DFT results

## La5InAl4 in P4/mmm, neutral La vacancy (site 3 of 3), 40-atom cell, from the pure elements
DFT-HSE06 results
remark: doubtful: it includes the strain energy of another functional's geometry
E_form: 2.28 eV